Calculated properties

compound  symmetry  system  theory  result  experimental value
tetragonal PdIr2  I4/mmm, No. 139  uniaxially strained by -3% along [001]  PBE  unit-cell parameter a 2.783 angstrom; length of lattice vector c 11.34 angstrom; density ρ 18.57 g/cm^3; ⟨dNN⟩ 2.689 angstrom; shortest Ir–neighbor distance in the first coordination shell 2.649 angstrom; longest center-to-vertex distance in the Ir coordination polyhedron 2.783 angstrom  -
h-BN  P63/mmc  +3% uniaxial strain along [0001]  r2SCAN+rVV10  unit-cell parameter a 2.502 angstrom; length of lattice vector c 6.728 angstrom; density ρ 2.260 g/cm^3; ⟨dNN⟩ 1.444 angstrom; shortest B–neighbor distance in the first coordination shell 1.444 angstrom; longest center-to-vertex distance in the B coordination polyhedron 1.444 angstrom  unstrained BN (hexagonal (h-BN), P63/mmc): a = 2.5, c = 6.66 Å; unstrained BN (layered, graphite-like, P63/mmc): density 2.25 g/cm³
EuNi2Ge2  I4/mmm  -1.5% uniaxial strain along [110]  PBE  unit-cell parameter a 4.114 angstrom; length of lattice vector c 10.12 angstrom; density ρ 8.044 g/cm^3; ⟨dNN⟩ 2.535 angstrom; shortest Eu–neighbor distance in the first coordination shell 3.178 angstrom; longest center-to-vertex distance in the Eu coordination polyhedron 3.260 angstrom  unstrained EuNi2Ge2 (CeGa2Al2 (BaAl4) type, I4/mmm): a = 4.14, c = 10.1 Å (X-ray diffraction)
monoclinic HfCdSi2O7  C2, No. 5  -0.8% (100) biaxial strain  PBEsol  unit-cell parameter a 6.830 angstrom; b 8.495 angstrom; length of lattice vector c 4.697 angstrom; density ρ 5.726 g/cm^3; ⟨dNN⟩ 1.720 angstrom; shortest Cd–neighbor distance in the first coordination shell 2.201 angstrom  -
La2O2Bi2Se3S  -  two-dimensional crystal  PBE  unit-cell parameter a 4.120 angstrom; ⟨dNN⟩ 2.585 angstrom; height difference Δz between the highest and lowest atoms 11.79 angstrom  -
tetragonal Sn5MgO6  P4mm, No. 99  +1.6% (001) biaxial strain  r2SCAN+D3(BJ)  unit-cell parameter a 3.881 angstrom; length of lattice vector c 14.02 angstrom; density ρ 5.615 g/cm^3; ⟨dNN⟩ 2.171 angstrom; shortest Sn–neighbor distance in the first coordination shell 2.216 angstrom; longest center-to-vertex distance in the Sn coordination polyhedron 2.261 angstrom  -
trigonal Sc2Ge2Te5  P-3m1, No. 164  uniaxially strained by -1.2% along [0001]  rev-vdW-DF2  unit-cell parameter a 4.179 angstrom; length of lattice vector c 16.86 angstrom; density ρ 5.687 g/cm^3; ⟨dNN⟩ 2.913 angstrom; shortest Te–neighbor distance in the first coordination shell 2.842 angstrom; longest center-to-vertex distance in the Te coordination polyhedron 3.060 angstrom  -
H2SeO3  P1  at 4 GPa  r2SCAN+D3(BJ)  unit-cell parameter a 4.042 angstrom; b 5.030 angstrom; length of lattice vector c 5.653 angstrom; density ρ 3.845 g/cm^3; ⟨dNN⟩ 1.206 angstrom; shortest O–neighbor distance in the first coordination shell 0.993 angstrom  H2SeO3 (P212121) at ambient pressure: density 3004 kg/m³ (288 K)